monoclinic Y7ScO12 (C2/c, monoclinic) by r2SCAN -> F_vib including zero-point energy at 50 K 61 meV atom⁻¹, F_vib including zero-point energy at 100 K 59 meV atom⁻¹, F_vib including zero-point energy at 200 K 51 meV atom⁻¹, F_vib including zero-point energy at 298 K 35 meV atom⁻¹, F_vib including zero-point energy at 600 K -52 meV atom⁻¹, F_vib including zero-point energy at 1000 K -223 meV atom⁻¹
Sb4Se3S3 (Pmc21) by r2SCAN+rVV10 -> pressure derivative of the highest mode frequency 0.6 cm-1/GPa, Grüneisen parameter of the highest-frequency mode 0.05, minimum phonon Gruneisen parameter with a low-frequency cutoff of 50 cm-1 -0.23, bulk modulus 27 GPa
Sr3CdPtO6 (R-3c) by r2SCAN -> root-mean-square displacement of Sr along one axis at 298 K 0.077 Å, root-mean-square displacement of Cd along one axis at 298 K 0.080 Å, root-mean-square displacement of Pt along one axis at 298 K 0.055 Å, root-mean-square displacement of O along one axis at 298 K 0.083 Å
monoclinic Bi2MgPtO6 (P21/c, monoclinic), free carriers (electrons) by r2SCAN + spin-orbit coupling -> peak thermoelectric power factor per relaxation time at room temperature 12 ×10¹⁰ W/(m K² s), peak thermoelectric power factor per relaxation time at 600 K 31 ×10¹⁰ W/(m K² s), peak thermoelectric power factor per relaxation time at 900 K 44 ×10¹⁰ W/(m K² s)
orthorhombic Sr2BN2F (Pnma, orthorhombic) by r2SCAN -> temperature coefficient of the band gap at room temperature -0.95 meV/K, zero-point motion correction to the bandgap -405 meV, vibrational correction to the energy gap at room temperature including zero-point motion -566 meV, thermal shift of the energy gap on going from 0 to 300 K -161 meV, Tr(ε∞)/3 3.40
InGeTe3 (R-3) by r2SCAN + spin-orbit coupling (remark: The undoped crystal's own electrons and holes change the coefficient by 10 μV/K or more up to 10¹⁹ per cm³ at 900 K, and the second set's often at heavier doping and lower temperature too. Those values hang on the gap, and on giving electrons and holes the same relaxation time. r2SCAN usually makes a gap too narrow. HSE06 gives these bands a gap of 0.95 eV) -> S (undoped, 600 K) -124 uV/K, S (undoped, 900 K) -144 uV/K
CoAlO3 (R-3) by r2SCAN+U -> rms displacement of Co along c at 298 K 0.045 Å, √⟨u_⊥c²⟩ of Co at 298 K 0.044 Å, rms displacement of Al along c at 298 K 0.055 Å, √⟨u_⊥c²⟩ of Al at 298 K 0.053 Å, rms displacement of O along c at 298 K 0.059 Å, √⟨u_⊥c²⟩ of O at 298 K 0.056 Å
1T'-tantalum ditelluride (C2/m, monoclinic) by r2SCAN+rVV10 -> nearest-neighbour Ta–Te distance 2.66 Å
monoclinic InAlTe3 (Cc, monoclinic) by r2SCAN+rVV10 -> energy above the ground-state hull 0.0 meV atom⁻¹, cohesion energy 3.25 eV per atom, crystal density 5.13 g/cm³, DFT+SOC formation energy -0.467 eV per atom
orthorhombic BaAu2GeS4 (I222, orthorhombic), temperature: 600 K by r2SCAN+rVV10 -> frequency at which the normalised accumulated lattice thermal conductivity for 100 nm crystallites reaches 50% 31 cm⁻¹, frequency at which the normalised accumulated lattice thermal conductivity for 100 nm crystallites reaches 90% 73 cm⁻¹
orthorhombic HgCdTe2 (Pnma, orthorhombic) by r2SCAN and r2SCAN+rVV10 -> clamped-ion dielectric permittivity ε(∞) 7.66, ionic contribution to the dielectric constant 3.38, refractive index 2.77, birefringence δ 0.502, electronic zero-frequency reflectivity R(0) 0.220, electronic polarizability 26.4 Å³ per formula unit
Cr5Si3 (I4/mcm) by r2SCAN (remark: In frozen waves, with the same functional and other k-points, the mode nearest to the one at 97 cm⁻¹ lies at 126, so that frequency is doubtful) -> pressure derivative of the highest mode frequency 7.2 cm-1/GPa, Grüneisen parameter of the highest-frequency mode 1.80, minimum phonon Gruneisen parameter with a low-frequency cutoff of 50 cm-1 0.95, bulk modulus 140 GPa
calcite-type vanadium borate (R-3c, rhombohedral) by PBEsol+U -> low-frequency dielectric constant 10.0
T′-praseodymium cuprate (I4/mmm, tetragonal), temperature: 300 K by r2SCAN -> phonon thermal conductivity in the a direction inside one 100 nm grain 6.5 W/m-K, single-grain lattice thermal conductivity κl (b axis, 100 nm grain) 6.5 W/m-K, lattice contribution to the thermal conductivity along c within one grain of size 100 nm 3.1 W/m-K
cubic La3Te4 (I-43d, cubic) by PBEsol + spin-orbit coupling -> Tc using a Morel–Anderson pseudopotential μ* of 0.10 3.3 K, Tc using a Morel–Anderson pseudopotential μ* of 0.16 1.6 K
trigonal Ho2O2Se (P-3m1, trigonal), hole transport by r2SCAN + spin-orbit coupling -> 300 K Seebeck coefficient when doped to 1e+18 carriers per cubic centimeter 484 uV/K, 300 K Seebeck coefficient when doped to 1e+19 carriers per cubic centimeter 290 uV/K, 300 K Seebeck coefficient when doped to 1e+20 carriers per cubic centimeter 124 uV/K, 300 K Seebeck coefficient when doped to 1e+21 carriers per cubic centimeter 36 uV/K
Te (R-3), at 300 K by r2SCAN+rVV10 -> median velocity of phonons carrying heat along the best-conducting direction 0.97 km/s, median relaxation time of heat-carrying phonons along the highest-κ direction 7.6 ps
orthorhombic La2PtO4 (Cmce, orthorhombic), free carriers (electrons) by HSE06 + spin-orbit coupling -> 900 K Seebeck coefficient when doped to 1e+18 carriers per cubic centimeter -662 uV/K, 900 K Seebeck coefficient when doped to 1e+19 carriers per cubic centimeter -463 uV/K, 900 K Seebeck coefficient when doped to 1e+20 carriers per cubic centimeter -265 uV/K, 900 K Seebeck coefficient when doped to 1e+21 carriers per cubic centimeter -79 uV/K
orthorhombic CaAgSb (Pnma, orthorhombic) by r2SCAN -> root-mean-square displacement of Ca along one axis at 0 K 0.054 Å, root-mean-square displacement of Ag along one axis at 0 K 0.051 Å, root-mean-square displacement of Sb along one axis at 0 K 0.039 Å
hexagonal SmPtSn (P-62m, hexagonal) by r2SCAN -> phonon energy at which the cumulative resistivity at 77 K reaches 50% of its total 9.9 meV
hexagonal CaAgBi (P63/mmc, hexagonal), hole transport by r2SCAN + spin-orbit coupling (remark: The undoped crystal's own electrons and holes change the coefficient by 10 μV/K or more up to 10²⁰ per cm³ at 300 K, up to 10²⁰ at 600 K and up to 10²⁰ at 900 K, and the second set's often at heavier doping and lower temperature too. Those values, of which some even have their sign reversed, hang on the overlap, and on giving electrons and holes the same relaxation time. r2SCAN can close a real gap. HSE06 gives these bands no gap) -> peak thermoelectric power factor per relaxation time at room temperature 1.1 ×10¹⁰ W/(m K² s), peak thermoelectric power factor per relaxation time at 600 K 4.1 ×10¹⁰ W/(m K² s), peak thermoelectric power factor per relaxation time at 900 K 8.6 ×10¹⁰ W/(m K² s)
tetragonal tantalum dioxide (TaO2) (I41/a, tetragonal) by HSE06 + spin-orbit coupling -> undoped Seebeck coefficient α at 600 K (scattering rate ∝ DOS) -889 uV/K, undoped Seebeck coefficient α at 900 K (scattering rate ∝ DOS) -606 uV/K
monoclinic SrVO3 (P21/m, monoclinic), temperature: 300 K by r2SCAN+U -> a-axis phonon thermal conductivity κph 4.2 W/m-K, lattice thermal conductivity κl in the b direction 6.5 W/m-K, c-axis phonon thermal conductivity kph 3.2 W/m-K
triclinic C14H24Ag2F4O4S4 (P-1, triclinic), hole transport by r2SCAN + spin-orbit coupling -> 900 K Seebeck coefficient when doped to 1e+18 carriers per cubic centimeter 738 uV/K, 900 K Seebeck coefficient when doped to 1e+19 carriers per cubic centimeter 540 uV/K, 900 K Seebeck coefficient when doped to 1e+20 carriers per cubic centimeter 341 uV/K, 900 K Seebeck coefficient when doped to 1e+21 carriers per cubic centimeter 140 uV/K